FeCo3 (space group I4/mmm), (100) surface, 8.7 Å film by DFT (PBEsol) -> surface energy per unit area 2.92 J m-2
tetragonal Y4Au3Zn (space group P4/mmm), V_{Au}⁰ defect (8-fold site), 32-atom cell, from the pure elements by DFT-LDA (remark: doubtful: it includes the strain energy of another functional's geometry) -> formation energy E_f 2.39 eV
monoclinic Pb5SSe2Te2 (space group Cm), Na_{Pb} defect (next to 2 S, 1 Se and 3 Te), 1 in 15 by r2SCAN meta-GGA -> unit-cell edge length a 14.72 Å, lattice constant b 4.393 Å, lattice parameter c 10.89 Å
monoclinic magnesium pyrovanadate (space group C2/c), Au_{Mg} defect, 1 in 8 by r2SCAN+D3(BJ) -> total spin moment per cell 1 Bohr magnetons, highest spin moment of any atom 0.472 Bohr magnetons
cubic TiNbMnRu (space group F-43m), (1 1 0) face, 8.6 Å film by DFT-LDA -> DOS within ~0.2 eV of EF 0.933 states/eV per atom
tetragonal TaVSi (space group P4/nmm), (1 0 0) face, 8.8 Å film by DFT (PBEsol) -> surface energy per unit area 3.04 J m-2
trigonal TaSn2S3Se3 (space group P3m1) by OFR2 -> DOS within ~0.4 eV of EF 0.251 states/eV per atom
monoclinic Cd4Se3Te (space group Pc), P_{Se} defect (site 1 of 3), 1 in 12 by PET-OMat-S (machine-learned potential) -> ΔE_sub 1.53 eV
tetragonal RhCu4Al5 (space group P4/m) by DFT (PBEsol) -> B0 148 GPa
tetragonal MgLa2YO (space group P4/mmm) by DFT (PBEsol) -> DOS within ~0.4 eV of EF 0.825 states/eV per atom
monoclinic HfNb2MoC4 (space group C2/m), (0 1 0) face, 4.7 Å film by r2SCAN meta-GGA -> work function Φ 3.94 eV
BiNbO4 (space group I41/a), neutral O vacancy, 24-atom cell, from the pure elements by TM (remark: doubtful: it includes the strain energy of another functional's geometry) -> formation energy E_f 5.04 eV
SrCu2Si2 (space group I4/mmm), (100) surface, 6.2 Å film by r2SCAN meta-GGA -> work function Φ 3.86 eV
Zr2CrN3 (space group Immm), (010) surface, 9.0 Å film by r2SCAN+rVV10 -> work function Φ 2.48 eV
BaSi4O9 (space group P-6c2) by r2SCAN+D3(BJ)-ATM -> formation energy per atom -3.13 eV/atom
Y2AuIn8 (space group Cmmm), La substituting for Y, 1 in 6 by PET-OMat-S (machine-learned potential) -> ΔE_sub -0.41 eV
orthorhombic Y7ScSi8 (space group Pmm2), middle pair by HSE06 hybrid DFT -> DOS within ~0.4 eV of EF 0.410 states/eV per atom
tetragonal Cs2SnCl3Br (space group I4mm), (1 0 0) face, 8.2 Å film by HSE06 hybrid DFT -> calculated smallest direct gap 2.880 eV
monoclinic AgAuB2O4 (space group C2) by rev-vdW-DF2 -> V/N 12.8 Å^3/atom
tetragonal Ge3Si (space group I-42d), (1 1 0) face, 15.9 Å film, hydrogen-capped by DFT-LDA (remark: doubtful: it includes the strain energy of another functional's geometry) -> surface energy referenced to the bulk and molecular H2 0.152 J m-2
trigonal Ni2Ag2In5Bi (space group P3m1), (11-20) face, 9.0 Å film by HISS -> calculated energy band gap 0.00 eV
orthorhombic FeCo2SiGe (space group Pmma) by r2SCAN meta-GGA (remark: doubtful: it includes the strain energy of another functional's geometry) -> formation energy per atom -0.15 eV/atom
Ag4Sn (space group I4/m), (101) surface, 10.6 Å film by vdW-DF3-opt2 -> DOS within ~0.2 eV of EF 0.304 states/eV per atom
orthorhombic Cd4PbSn3S8 (space group Pmm2) by PET-OMat-S (machine-learned potential) -> maximum zone-centre phonon frequency ω_max of the modelled cell 245.5 cm⁻¹, excess enthalpy over a mechanical mixture of Pmm2 Pb5Sn3S8 and Pmm2 Cd5Sn3S8 4.248 meV atom⁻¹